Computed values

Calculations on CaO3 (Aea2, No. 41) with r2SCAN yield a calculated non-polar reference's band gap of 1.54 eV.